Calculated properties

MACE-MPA-0 (machine-learned potential) gives a (010)-oriented BiScLi<sub>2</sub>S<sub>4</sub> surface in C2/m (7.6 Å film) a surface formation energy of 0.47 J/m^2.

PBE gives a (11-20)-oriented AlInO<sub>3</sub> surface in R3c (10.4 Å film) a surface formation energy of 1.22 J/m^2.

PBE+D3(BJ) gives a (010)-oriented Ga<sub>5</sub>As<sub>3</sub>Sb<sub>2</sub> surface in Cm (6.3 Å film) (remark: doubtful: it includes the strain energy of another functional's geometry) a surface formation energy of 0.76 J/m^2.

PBE gives a (110)-oriented rock-salt zirconium carbide surface in Fm-3m (6.6 Å film) (remark: doubtful: it includes the strain energy of another functional's geometry) a surface formation energy of 3.15 J/m^2. In the lab, ZrC (Fm-3m) shows a mean surface energy of 0.9 J/m².

PBEsol predicts that the (010) surface of Cd5SeTe4 in R3m (4.6 Å film) (remark: doubtful: it includes the strain energy of another functional's geometry) has a surface formation energy of 0.23 J/m^2.

LDA gives a (100)-oriented Bi<sub>2</sub>TiZr<sub>2</sub>Mg surface in Immm (4.2 Å film) (remark: doubtful: it includes the strain energy of another functional's geometry) a surface formation energy of 1.27 J/m^2.

r2SCAN gives a (11-20)-oriented high-pressure rhombohedral KO<sub>3</sub>Cl surface (11.4 Å film) a surface formation energy of 0.18 J/m^2.

vdW-DF-cx gives a (110)-oriented CoIn surface in Pm-3m (13.0 Å film) (remark: doubtful: it includes the strain energy of another functional's geometry) a surface formation energy of 1.50 J/m^2.

PET-OMat-S (machine-learned potential) predicts that a (101)-oriented tetragonal tungsten disilicide surface in I4/mmm (11.9 Å film) has a surface formation energy of 2.11 J/m^2.

PBE predicts that a (100)-oriented tetragonal rutile vanadium dioxide surface (6.8 Å film) (remark: doubtful: it includes the strain energy of another functional's geometry) has a surface formation energy of 0.67 J/m^2.

PBEsol predicts that a (101)-oriented Fe<sub>2</sub>LaP<sub>2</sub> surface in I4/mmm (7.1 Å film) (remark: doubtful) has a surface formation energy of 1.91 J/m^2.

SevenNet-0 (machine-learned potential) gives a (100)-oriented anti-Ruddlesden–Popper Bi<sub>2</sub>Ca<sub>4</sub>O surface (7.0 Å film) a surface formation energy of 0.55 J/m^2.

RPBE gives a (11-20)-oriented Cd<sub>3</sub>MgSSe<sub>3</sub> surface in R3m (10.6 Å film) (remark: doubtful: it includes the strain energy of another functional's geometry) a surface formation energy of 0.27 J/m^2.

MACE-MPA-0 (machine-learned potential) gives a (0001)-oriented D019 CdMg<sub>3</sub> surface (10.2 Å film) a surface formation energy of 0.56 J/m^2.

PET-OMat-S (machine-learned potential) gives a (11-20)-oriented BaHfSbBi surface in R3m (8.8 Å film) a surface formation energy of 0.50 J/m^2.

LDA predicts that a (10-11)-oriented Cu<sub>4</sub>Pt surface in R-3m (9.0 Å film) has a surface formation energy of 2.06 J/m^2.

PET-OMAD-S+D3(BJ) (machine-learned potential) predicts that the (11-20) surface of AlBN2 in P3m1 (8.6 Å film) has a surface formation energy of 1.43 J/m^2.

PBEsol predicts that the (001) surface of W2MoSi6 in C222 (6.6 Å film) has a surface formation energy of 2.33 J/m^2.

PBE gives the (001) surface of KSbSe2 in P2/c (6.3 Å film) a surface formation energy of 0.10 J/m^2.

r2SCAN gives a (111)-oriented Cu3Au-type Rh<sub>3</sub>Hf surface (9.1 Å film) (remark: doubtful: it includes the strain energy of another functional's geometry) a surface formation energy of 2.24 J/m^2.

CHGNet 0.3.0 (machine-learned potential) gives a (100)-oriented Zn<sub>4</sub>CdSe<sub>5</sub> surface in I-4m2 (8.1 Å film) a surface formation energy of 0.22 J/m^2.

r2SCAN gives a (100)-oriented Mo<sub>2</sub>W surface in Fmmm (7.8 Å film) a surface formation energy of 3.77 J/m^2.

r2SCAN predicts that a (11-20)-oriented Ga<sub>2</sub>PAs surface in P3m1 (7.9 Å film) (remark: doubtful: it includes the strain energy of another functional's geometry) has a surface formation energy of 0.68 J/m^2.

PBEsol predicts that a (110)-oriented ZrTiCN surface in P4/mmm (9.0 Å film) has a surface formation energy of 1.35 J/m^2.

PBE gives a (11-20)-oriented InHg surface in R-3m (5.6 Å film) a surface formation energy of 0.30 J/m^2.

PBEsol gives a (001)-oriented PtRu<sub>2</sub> surface in Immm (8.2 Å film) a surface formation energy of 3.60 J/m^2.

SevenNet-l3i5 (machine-learned potential) predicts that a (110)-oriented AlCuTi<sub>2</sub> surface in Pmmm (6.9 Å film) has a surface formation energy of 1.42 J/m^2.

optB86b-vdW gives a (100)-oriented NiZrSi<sub>2</sub> surface in Pmn2<sub>1</sub> (7.7 Å film) (remark: doubtful: it includes the strain energy of another functional's geometry) a surface formation energy of 1.60 J/m^2.

r2SCAN gives a (100)-oriented Sn<sub>2</sub>HgAu<sub>9</sub> surface in C2 (8.7 Å film) a surface formation energy of 0.49 J/m^2.

PBEsol predicts that the (001) surface of MnP-type NiSi in Pnma (13.8 Å film) has a surface formation energy of 2.14 J/m^2.

SevenNet-0 (machine-learned potential) predicts that a (100)-oriented AlB<sub>2</sub>N<sub>3</sub> surface in I-4m2 (8.1 Å film) has a surface formation energy of 1.56 J/m^2.

Tersoff (force field) predicts that a (110)-oriented Si<sub>3</sub>C surface in Imm2 (9.7 Å film) has a surface formation energy of 2.15 J/m^2.